DFT results

Within PBEsol, an isolated sheet of C (carbon) is found to have a work function of 4.31 eV. An isolated sheet of HfNbS$_4$ (in-plane ε$_{xx}$ = ε$_{yy}$ = -1%) was studied in PBEsol, where its work function equals 5.54 eV. An isolated sheet of HfS$_4$V (in-plane uniaxial ε = -1.6%, ⊥ shortest lattice translation) was studied in PBE, where its work function equals 5.86 eV. An isolated sheet of STeTi was studied in PBE (remark: doubtful), where its work function equals 5.02 eV. Within vdW-DF, an isolated sheet of MoS$_4$V (in-plane uniaxial ε = -1%, ⊥ shortest lattice translation) is found to have a work function of 6.11 eV. An isolated sheet of MoReS$_2$Se$_2$ (in-plane ε$_{xx}$ = ε$_{yy}$ = +1.5%) was studied in PBE (remark: doubtful), where its work function equals 4.71 eV. Within HSE06, a sheet of ZrSnSe3Te (remark: doubtful: this k-mesh is coarse for a metal) is found to have a work function of 5.43 eV. Within PBE, an isolated sheet of MoNb$_2$S$_8$Sn is found to have a work function of 5.92 eV. Within PBEsol, an isolated sheet of LaBr$_2$ (lanthanum dibromide) (in-plane ε$_{xx}$ = ε$_{yy}$ = +4%) is found to have a work function of 3.94 eV. Within PBE, an isolated sheet of VTe$_2$ (vanadium ditelluride) (in the CrTe$_2$ lattice) is found to have a work function of 4.73 eV. An isolated sheet of TiBr$_3$ (titanium tribromide) (uniaxially strained by +1.5% along a shortest lattice vector) was studied in PBE, where its work function equals 4.85 eV. Within revPBE, an isolated sheet of CoTe$_2$ (cobalt ditelluride) (in-plane ε$_{xx}$ = ε$_{yy}$ = +2%) is found to have a work function of 4.84 eV. Within r²SCAN, an isolated sheet of S$_3$SeTaW (remark: doubtful) is found to have a work function of 5.94 eV. An isolated sheet of Nb$_3$Se$_4$ (in the Bi$_3$Se$_4$ lattice) was studied in rSCAN, where its work function equals 4.64 eV. An isolated sheet of SeTeZr (in-plane uniaxial ε = -1%, ⊥ shortest lattice translation) was studied in PBEsol, where its work function equals 4.94 eV. An isolated sheet of NbS$_4$Sn (+1.5% in-plane uniaxial strain perpendicular to the shortest lattice vector, other dimensions fixed) was studied in LDA, where its work function equals 5.91 eV. An isolated sheet of TaS$_2$ (tantalum disulfide) (in-plane ε$_{xx}$ = ε$_{yy}$ = +4%) was studied in r²SCAN, where its work function equals 5.15 eV. Within r²SCAN, an isolated sheet of LaLuTe$_6$ (in-plane ε$_{xx}$ = ε$_{yy}$ = +1.5%) is found to have a work function of 5.25 eV. An isolated sheet of MoS$_2$SnTe$_2$ (in the MoReS$_2$Te$_2$ lattice) was studied in PBE (remark: doubtful), where its work function equals 4.57 eV. An isolated sheet of PbSe$_3$Sn was studied in PBE (remark: doubtful), where its work function equals 5.72 eV. Within PBEsol, an isolated sheet of Nb$_4$Se$_4$Si (in the Nb$_4$SiTe$_4$ lattice) (remark: doubtful) is found to have a work function of 5.28 eV. Within PBE, an isolated sheet of SSe$_3$SnZr (uniaxially strained by +1.2% along a shortest lattice vector) is found to have a work function of 6.00 eV. Within PBEsol, a sheet of GeSc2Te4 is found to have a work function of 4.90 eV. Within PBEsol, a sheet of VSSe (+1% biaxial strain in its plane) is found to have a work function of 5.23 eV.